Computed values

single adsorbed Co atom on Co(0001) surface-alloyed with Sn to 25% of the top layer
functional: RPBE
remark: the added element's arrangement is assumed
distance to the nearest Co atom (at its lowest site): 2.30 Å
height above the clean surface's outermost atom (at its lowest site): 0.85 Å
Bader charge (at its lowest site): 0.00 e
magnitude of its Hirshfeld spin moment (at its lowest site): 1.95 μB